crystal  space group  theory  K0 [GPa]
WV₃Ge₈  Immm  PET-OMat-S (machine-learned potential)  140